hafnon (HfSiO₄), Zn incorporated on the Hf sublattice (Zn_Hf), charge -1, spin 1/2, about Cs symmetry, nucleus: O with 1 Si at 1.61 Å and 2 Hf at 2.12 to 2.25 Å, 2.67 Å from the atom with the most spin, mean of 2 alike by r2SCAN on HSE06 geometries (remark: this charge is never the stable one; in a test radical the isotropic part was over 25% off the all-electron value) -> ¹⁷O hyperfine coupling (Axx + Ayy + Azz)/3 -1.82 MHz, ¹⁷O dipolar hyperfine coupling T (A∥ = a_iso + 2T) -5.29 MHz
homogeneous gas reaction in which ScHCl₂ and BH₃ swap ligands to yield ScH₂Cl and BH₂Cl by collision-limit rate theory on ωB97M-V//ωB97X-D3(BJ) (remark: not checked against measurements; no saddle was found, and the real rate may be far lower; the pair may be trapped as a complex) -> upper bound on log₁₀(k∞/k_coll) at 100 °C -16.9, upper bound on log₁₀(k∞/k_coll) at 200 °C -13.2, upper bound on log₁₀(k∞/k_coll) at 300 °C -10.8, upper bound on log₁₀(k∞/k_coll) at 400 °C -9.1